{"compound": "GaRa₃N₃", "space_group": "P4/mmm, no. 123", "method": "r2SCAN", "compression modulus [GPa]": 49}
{"compound": "Sr2Au3", "space_group": "R-3m", "method": "r2SCAN+rVV10", "compression modulus [GPa]": 39}
{"compound": "Ta₃NiS₆", "space_group": "P6₃22, no. 182", "method": "r2SCAN", "compression modulus [GPa]": 93}
{"compound": "CoMn₄V₃", "space_group": "Im3̄m, no. 229", "method": "r2SCAN", "compression modulus [GPa]": 122}
{"compound": "titanium dioxide (TiO₂)", "space_group": "I4/mmm, no. 139", "method": "r2SCAN+U", "compression modulus [GPa]": 198, "expt.": "TiO2 (rutile, P42/mnm): bulk modulus = 215.5 GPa (adiabatic, ultrasonic)"}
{"compound": "TlCoO₄H₂", "space_group": "Pc, no. 7", "method": "r2SCAN+rVV10", "compression modulus [GPa]": 102}
{"compound": "Ga₃Ti₁₂KC₆O₆", "space_group": "P6̄2m, no. 189", "method": "r2SCAN", "compression modulus [GPa]": 99}
{"compound": "In₄Y₅", "space_group": "Pnma, no. 62", "method": "r2SCAN", "compression modulus [GPa]": 59}
{"compound": "Ti₂ScO", "space_group": "P4/nmm, no. 129", "method": "r2SCAN", "compression modulus [GPa]": 131}
{"compound": "BaMn(BO3)2", "space_group": "R-3", "method": "r2SCAN+rVV10", "compression modulus [GPa]": 120}
{"compound": "Ga₃ZnHgAs₃Se₂", "space_group": "R3m, no. 160", "method": "r2SCAN+rVV10", "compression modulus [GPa]": 68}
{"compound": "Hg₂Au₂Pd₅Sb", "space_group": "Cmmm, no. 65", "method": "r2SCAN", "compression modulus [GPa]": 132}
{"compound": "PrNi5", "space_group": "P6/mmm", "method": "r2SCAN", "compression modulus [GPa]": 153}
{"compound": "Sn₂SrLi₂Te₄", "space_group": "R3̄m, no. 166", "method": "r2SCAN", "compression modulus [GPa]": 36}
{"compound": "Zr₆ON₆", "space_group": "R3m, no. 160", "method": "r2SCAN", "compression modulus [GPa]": 241}
{"compound": "Sc5Ta2N8", "space_group": "C2/m", "method": "r2SCAN", "compression modulus [GPa]": 208}
{"compound": "ThVN2", "space_group": "Pnma", "method": "r2SCAN", "compression modulus [GPa]": 196}
{"compound": "VSb₂I₂", "space_group": "R3̄m, no. 166", "method": "r2SCAN+rVV10", "compression modulus [GPa]": 23}
{"compound": "Mn₄Mg₃₅GeO₄₀", "space_group": "Cm, no. 8", "method": "r2SCAN+U", "compression modulus [GPa]": 159}
{"compound": "CoLa₂NaO₆", "space_group": "P2₁/c, no. 14", "method": "r2SCAN", "compression modulus [GPa]": 111}
{"compound": "Y₃LaN₄", "space_group": "P4/nmm, no. 129", "method": "r2SCAN", "compression modulus [GPa]": 130}
{"compound": "GdMgAlO4", "space_group": "Pnma", "method": "r2SCAN", "compression modulus [GPa]": 184}
{"compound": "Ru3GaAs2", "space_group": "Pnma", "method": "r2SCAN+rVV10", "compression modulus [GPa]": 202}
{"compound": "Cd4PoTe3", "space_group": "I-42m", "method": "r2SCAN+rVV10", "compression modulus [GPa]": 41}
{"compound": "clinoferrosilite (ferrous metasilicate)", "method": "r2SCAN", "compression modulus [GPa]": 97, "expt.": "bulk modulus = 100 GPa (clinoferrosilite P21/c, isothermal, pressure derivative fixed at 4.3)"}
{"compound": "VNb₄S₄", "space_group": "C2/m, no. 12", "method": "PBEsol", "compression modulus [GPa]": 147}
{"compound": "SnCoMn₂", "space_group": "Imm2, no. 44", "method": "r2SCAN", "compression modulus [GPa]": 101}
{"compound": "Zr25Te48", "space_group": "P2/m", "method": "r2SCAN", "compression modulus [GPa]": 24}
{"compound": "In₃ZnPd₃Rh", "space_group": "R3̄m, no. 166", "method": "r2SCAN", "compression modulus [GPa]": 148}
{"compound": "HfGdO₂N", "space_group": "Pnma, no. 62", "method": "r2SCAN", "compression modulus [GPa]": 197}
{"compound": "TaBiCa₂O₆", "space_group": "R3, no. 146", "method": "r2SCAN", "compression modulus [GPa]": 94}
{"compound": "Ga₁₆Co₇Ti", "space_group": "I4/mmm, no. 139", "method": "r2SCAN", "compression modulus [GPa]": 111}